Simulation summary

HfZrSe4 (space group Pc, no. 7) by rev-vdW-DF2 (remark: doubtful: it includes the strain energy of another functional's geometry) → ΔE_mix vs. Pca21 ZrSe2 and Pca21 HfSe2 0.141 meV per atom
Hf3ZrSe8 (space group P1, no. 1) by PET-OMAD-S (machine-learned potential) → ΔE_mix vs. Pca21 ZrSe2 and Pca21 HfSe2 -0.179 meV per atom